Computed values

MgAuBiTe3 in P21/m, (110) surface, 7.8 Å film
functional: HSE06 hybrid DFT
computed E_gap: 1.52 eV

RbLi₂F₃(100) slab in I4/mmm, 3.9 Å thick
functional: HSE06 hybrid DFT
computed E_gap: 7.46 eV

Sc₆IrAs₂ in P6̄2m
functional: HSE06 hybrid DFT
computed E_gap: 0.00 eV

LiH3O2 in C2/m
functional: SG4
computed E_gap: 5.03 eV

Nb2WTiO8 in Cmmm, (010) surface, 3.4 Å film
functional: HSE06 hybrid DFT
computed E_gap: 0.00 eV

TlInF3 in I4/mmm, (100) surface, 8.6 Å film
functional: HSEsol
computed E_gap: 3.50 eV

Rb4RhO4 in C2/m
functional: DFT-LDA
remark: doubtful: the run may have ended in a false, metastable or unconverged electronic or spin state
computed E_gap: 0.00 eV

AgZn₂AlSe₄(100) slab in I4̄2m, 14.4 Å thick
functional: HISS
computed E_gap: 2.23 eV